Compound & Symmetry & Functional & Result \\
\hline
CoZnGe & P4/nmm & r2SCAN meta-GGA & V/N 13.7 Å3/atom \\
Sr$_{2}$VReO$_{6}$ & I4/mmm & r2SCAN meta-GGA & formation energy per atom -2.70 eV/atom \\
CdSi$_{4}$P$_{4}$Cl$_{2}$ & P312 & r2SCAN+rVV10 & ρ$_{calc}$ 2.84 g/cc; E$_{compound}$ − E$_{competing}$ phases 16 meV per atom; atomization energy per atom 3.90 eV/atom \\
ZrVF$_{6}$ & Fm$\bar{3}$m & harmonic phonons (r2SCAN+U, with PBE+U's Born charges) & minimum Γ-point optical phonon frequency using r2SCAN with a Hubbard U correction (imaginary modes negative) 4 1/cm; r2SCAN+U maximum zone-center phonon frequency without the nonanalytic correction 632 1/cm; lowest phonon frequency at cell-doubling wave vectors (r2SCAN+U, negative if imaginary) 8 1/cm; lowest phonon frequency ω$_{min}$ in r2SCAN+U (negative if imaginary, otherwise set to 0) 0 1/cm; highest lattice vibrational frequency from r2SCAN with a Hubbard U correction 645 1/cm; average phonon frequency (r2SCAN+U) 274 1/cm \\
Mn$_{3}$GaB & Pm$\bar{3}$m & r2SCAN meta-GGA & ρ$_{calc}$ 6.24 g/cc; E$_{compound}$ − E$_{competing}$ phases 151 meV per atom; atomization energy per atom 3.89 eV/atom; electronic DOS g(E$_{F}$) 0.40 per eV per atom \\
Cs$_{3}$NiCl$_{5}$ & P6$_{3}$/mcm & r2SCAN+U & V/N 31.6 Å3/atom \\
Mn$_{2}$CrO$_{6}$ & P4$_{2}$/mnm & r2SCAN+rVV10 & formation energy per atom -2.12 eV/atom \\
AgPb$_{2}$SbTe$_{4}$ & P4/mmm & r2SCAN meta-GGA & formation energy per atom -0.22 eV/atom \\